Calculated properties

monoclinic germania / r²SCAN shifted to the HSE06 gap / threshold energy for direct absorption of 1 per micrometer 4.18 eV / theoretical optical absorption onset relative to Eg 0.11 eV / threshold energy for direct absorption of 10 per micrometer 6.09 eV / linear absorption coefficient (direct transitions, 589 nm) 0.00 per μm / η_max of an ideal 0.5 μm thick solar cell (direct transitions only) 0.0 %
Ti5Ga3 [I4/mcm] / r2SCAN / bulk modulus K 124 GPa